First-principles data

crystal	space group	system	method	d_max from O to its first coordination shell [Å]	out-of-plane strain ε⊥ for the (001) orientation [%]
YScO3 (yttrium scandium oxide)	P2/m, No. 10	+0.5% biaxial strain in the (001) plane	DFT (PBE)	2.890	-0.521